When an O atom (of a hydroxyl; neighbours Zn at 2.01 Å (which has 4 O), In at 2.28 Å (6 O), In at 2.30 Å (5 O); H at 0.987 Å; 0.99 Å from the defect) at interstitial H (charge +1; as a hydroxyl; nearest metals Zn at 2.4 Å, In at 2.6 Å, In at 2.7 Å, Zn at 2.9 Å and Zn at 3.0 Å) in a-InGaZnO4 (cooling rate 3 K/ps) is calculated with LAK with a full core hole on r2SCAN geometries (remark: such values missed their lab check; a learned potential made the glass), the O K-edge XANES onset shift (same atom, with defect minus without) is 2.20 eV and the O K-edge XANES centroid shift (same atom, with defect minus without) is 0.98 eV.
We ran PBEsol ΔSCF on r2SCAN+rVV10 geometries on an O atom (bonded to H and O; donating an H bond to O) of intact adsorbed H2O2 on hydroxylated m-ZrO2(-111) at a bridging OH coverage of 4.5 nm⁻² (coverage 0.75 × 10¹⁴ cm⁻²) (remark: its lab check passed, but had no case like this; at best metastable, as a reacted form is lower; a bond of the surface opens; less sure, as electrons probably drifted into a level that the hole pulls down) and found that its O 1s binding energy (referenced to the vacuum level of the adsorbate-free surface, calibrated to one measured line) is 537.74 eV and its ΔBE(O 1s) vs. the substrate peak is 2.91 eV.
We ran r2SCAN+rVV10//rev-vdW-DF2 on the reaction Ru(EtCp)* + H* → Ru* + EtCpH* on Al/Ru-terminated RuAl(110) (EtCpH: 1-ethylcyclopentadiene) (remark: this method puts whole depositions too far uphill; the slab's lower magnetic state isn't used) and found that its ΔEr (each adsorbed species calculated separately) is 1.57 eV.
We ran LAK with a full core hole on r2SCAN geometries on an O atom (neighbours In at 2.14 Å (which has 6 O), In at 2.15 Å (7 O), In at 2.19 Å (6 O), In at 2.26 Å (5 O)) in amorphous indium zinc oxide with an atomic In:Zn ratio of 5:1 (quenched structure 6, no defects, broadening of 1 eV, energy axis shifted so the ZnO peak matches experiment) (remark: not checked against measurements; a learned potential made the glass) and found that its O K-edge XAS peak cross-section (1st of 2 peaks) is 1.16 Mb and its σ_peak (O K-edge, 2nd of 2 peaks) is 0.92 Mb.
We ran rev-vdW-DF2 on r2SCAN+rVV10 geometries on one Ne atom in non-crystalline Sc2O3 (site of lowest insertion energy in one supercell, nearest atom of the unperturbed glass 1.94 Å from its center, tightest contact Ne–O 2.42 Å) (remark: not checked against measurements; a learned potential made the glass; bonds of the glass change) and found that its solution energy (relative to the free gas, negative if bound) is 0.93 eV.
When amorphous La2Hf2O7 with one added Co atom (charge state q = +3, electron chemical potential at midgap, average over the cells' most stable sites) is calculated with r²SCAN (remark: not checked against measurements; a learned potential made the glass; the glass settled further in some cells), the incorporation energy with respect to bulk Co is 1.76 eV and the solution energy (atomic Co reference) is -2.86 eV.
When free-standing 2H-MoTe2 ML with Mn at one Mo site and an H atom adsorbed beside it is calculated with r2SCAN+rVV10 (remark: the same atoms are lower as another defect; such values missed their lab check), the (0/+1) CTL above the VBM is 0.19 eV, the (0/+1) CTL below the CBM is 0.99 eV, the Fermi-level position of the +1/0 charge-state transition, with the vacuum level as zero is -4.89 eV, the (−1/0) CTL above the VBM is 0.74 eV, the (−1/0) CTL below the CBM is 0.43 eV and the Fermi-level position of the 0/-1 charge-state transition, with the vacuum level as zero is -4.33 eV.
We ran TASK on an O vacancy near the o-HfO2(100)/a-Al2O3 interface (distance into orthorhombic HfO2 from interface 1: 5.9 Å, site with 3 Hf bonds) (remark: one site in one model; the defect moves or rebonds away from this site; the same calculation in HSE06 missed its lab check) and found that its thermodynamic transition level (+2/0) with respect to the valence band maximum of orthorhombic HfO2 is 4.47 eV.
When a single Co adatom at a close-packed step of V(110) is calculated with r2SCAN+rVV10 (remark: this method missed its lab check on barriers; the adatom is metastable, as it's lower once it enters or rearranges the surface; functionals disagree on its spin), the edge-diffusion activation barrier at the lower step edge (hop mechanism) is 0.284 eV, the step-edge (Ehrlich–Schwoebel) barrier for interlayer hopping, descent saddle minus terrace saddle is 1.335 eV and the saddle-point energy for step descent by exchange relative to the terrace-diffusion saddle point is 0.384 eV.
When the recoil ejection of H from the surface of bare buckled-dimer Si(100)-p(2×2) + H (13.5 nm⁻²) (H recoil perpendicular to and away from the surface, outermost site, 1 H–Si surface bond, cell area 1.18 nm², 0 K) is calculated with r2SCAN molecular dynamics (remark: this method missed its lab check on differences between elements' cohesive energies; from the kinematics of one elastic head-on hit from behind, so not a sputtering threshold), the incident He ion energy Ei at which T_max reaches the recoil threshold is 6.50 eV, the incident Ne ion energy Ei at which T_max reaches the recoil threshold is 23.0 eV, the incident Ar ion energy Ei at which T_max reaches the recoil threshold is 43.5 eV, the incident Kr ion energy Ei at which T_max reaches the recoil threshold is 88.9 eV, the incident Xe ion energy Ei at which T_max reaches the recoil threshold is 138 eV and the electron energy Ee required to produce the threshold recoil in a head-on elastic collision is 1.92 keV.
We ran PBEsol on HSE06 geometries on a titanium–lithium defect pair (Ti_Al–Li_Al) in wurtzite aluminum nitride (No. 186) (charge 0, spin 1/2, about Cs symmetry, nucleus: Al with 4 N at 1.87 to 1.90 Å, 1.89 Å from the atom with the most spin) (remark: the isotropic part lacks core polarization) and found that its a_iso(²⁷Al) is -19.4 MHz and its ²⁷Al dipolar hyperfine coupling b (A∥ = a_iso + 2b) is 0.90 MHz.
When the band of the antisymmetric Hf-O stretch of O bonded to three Hf (mixed with the Hf-O stretch of O bonded to two Hf; the 3rd highest in wavenumber of 3 such; one mode per cell) at the reacting site after the step O-H* + (O)2HfCl2* → (O)3HfCl* + HCl (earlier: HfCl4 binds at O-H and loses Cl as HCl, then the grafted group loses Cl as HCl to another O-H; one surface proton had also moved) on hydroxylated (001) surface of monoclinic HfO2 with 7.6 bridging OH groups per nm² (simulation cell of 1.1 nm²) is calculated with rev-vdW-DF2 (remark: such values missed their lab check in r2SCAN+rVV10; the product may have lower forms), the harmonic vibrational frequency is 619 cm^-1.
When the reaction CuH* + H* → Cu* + H2* on Al/Cu-terminated η2-CuAl(001) (axes b < c < a) is calculated with harmonic transition-state theory on r2SCAN+rVV10//rev-vdW-DF2 (remark: the same calculation in rev-vdW-DF2 missed its lab check on barriers; the saddle is only one stage's, and another may be higher; DFT didn't follow the whole path), the base-10 logarithm of the per-site reverse rate constant in s⁻¹ at 300 °C and unit coverages is 13.0.
We ran transition-state theory on rev-vdW-DF2//r2SCAN+rVV10 on the etch step *Ta + *OH + HF(g) + H2O(g) → *Ta-F + H2O(g) + H2O(g) (HF turning OH into H2O, with H2O as the proton's relay) on amorphous Ta2O5 surface with a coverage of 4.7 OH/nm² (at a site with one Ta that starts bonded to O at 1.88, O at 1.89, O at 1.90, O at 1.91 and O at 2.05 Å, 1.27 nm² cell) (remark: not checked against measurements; one patch of a glass that a learned potential made; the products lie above the transition state; the saddle may be that of another motion; the surface is metastable, as it has a lower form) and found that its log10 of the rate constant in s⁻¹ for reaction from the adsorbed state at 25 °C is 5.2, its log10 of the rate constant in s⁻¹ for reaction from the adsorbed state at 250 °C is 8.0 and its log10 of the rate constant in s⁻¹ for reaction from the adsorbed state at 600 °C is 9.5.
When a Zn atom (neighbours O at 1.93, 1.97, 2.01 and 2.02 Å; nearest metal In at 3.07 Å; 2.23 Å from the defect) at an O vacancy (charge +2; the missing O was bonded to 2 In and 1 Zn; nearest metals Zn at 2.2 Å, In at 2.3 Å, In at 2.9 Å, Ga at 3.0 Å and In at 3.6 Å) in amorphous In-Ga-Zn-O (In:Ga:Zn = 10:1:1) is calculated with r²SCAN (remark: such values missed their lab check; a learned potential made the glass), the ⁶⁷Zn C_Q is 27.1 MHz and the electric field gradient asymmetry parameter is 0.23.
We ran HSE06 on an oxygen–phosphorus defect pair (O_i–P_C) in 4H-silicon carbide (No. 186) (4H polytype, charge 0, spin 1/2, on the quasi-cubic site of C, about C1 symmetry, nucleus: C with 4 Si at 1.86 to 1.90 Å, 5.4 Å from the atom with the most spin) (remark: this charge is never the stable one; probably depends on the cell's size; sensitive to the k-mesh; rough, as it's sensitive to the k-mesh) and found that its isotropic HFCC for ¹³C is 37.8 MHz and its b(¹³C) (where A∥ = a + 2b) is 0.78 MHz.